DFT results

When TiTaPt<sub>4</sub>Zn<sub>2</sub> (113) (P4/mmm, no. 123) is calculated with DFT-r2SCAN, the surface energy per unit area is 1.73 J/m^2. When Li<sub>2</sub>ZnSnTe<sub>4</sub> (I-4, no. 82) is calculated with r²SCAN+rVV10, the bulk modulus K is 29 GPa. When Co<sub>3</sub>BeSi<sub>4</sub> (R3m, no. 160) is calculated with DFT-r2SCAN, the shear modulus G is 78 GPa and the Young modulus is 207 GPa. When ordered Hf<sub>0.5</sub>Ti<sub>0.5</sub>O<sub>2</sub> (P2<sub>1</sub>/c, no. 14) is calculated with DFT-r2SCAN (remark: without LO-TO splitting), the highest phonon wavenumber at q = 0 (without LO–TO splitting) is 849 cm⁻¹.